Calculated properties

* NbCu (space group Pm-3m): DFT (LDA) atomic volume 14.3 Å3/atom
* Al3Mn2Os (space group P4/mmm): PBEsol+SOC calculated energy band gap 0.00 eV
* Al4PtNiCo10 (space group Imm2), -4.5% uniaxial strain along [100]: PBEsol+DMFT calculated energy band gap 0.00 eV
* As4GeS8 (space group F-43m): vdW-DF3-opt2 atomic volume 22.5 Å3/atom
* Tl5Br4I (space group C2/m): DFT (r2SCAN) lattice constant a 15.80 Å, length of lattice vector b 4.784 Å, c 11.68 Å, D_calc 6.343 g/cm^3, mean NN distance 3.340 Å, conventional unit-cell parameter β 119.4 degrees
* Y5HfN6 (space group C2/m): DFT-PBEsol (remark: without LO-TO splitting) ω_max(Γ) 567 1/cm
* Sn2AgAuNi (space group P3m1): DFT (r2SCAN) atomic volume 19.4 Å3/atom
* Hf6NO (space group R-3), at 1.5 GPa: TM DOS near EF (about ±0.2 eV) 0.459 states/eV per atom
* Ca2LaInSi (space group I4mm), -1.5% biaxial strain in the (001) plane: DFT (r2SCAN) strain along the (001) plane normal 0.826 %
* Ti5C4N (space group Immm), +2.25% biaxial strain in the (010) plane: GFN1-xTB (tight binding) strain-induced change in total energy 14.09 meV/atom, ⟨σ∥⟩ (tension positive) 9.568 GPa
* AgAlBa2O4 (space group P4/mmm): hybrid DFT (HSE06) calculated energy band gap 3.11 eV
* V2CAs2 (space group R-3m): rev-vdW-DF2 atomic volume 14.8 Å3/atom